Within GGA-PBEsol, CdSe3TeZn3 [Pm, #6] (remark: doubtful) is found to have a direction-averaged hole mass m_h (harmonic mean) of 0.188 m₀.
HgMg2Te5Zn2 [R3m, #160] was studied in AM05, where its direction-averaged hole mass m_h (harmonic mean) equals 0.248 m₀.
AgCsPo [P4/nmm, #129] was studied in HSE (remark: doubtful), where its direction-averaged hole mass m_h (harmonic mean) equals 0.462 m₀.
Within r²SCAN, Ba3Al2MoO9 [P-3m1] (remark: doubtful: two programs disagree under PBEsol) is found to have a direction-averaged hole mass m_h (harmonic mean) of 1.333 m₀.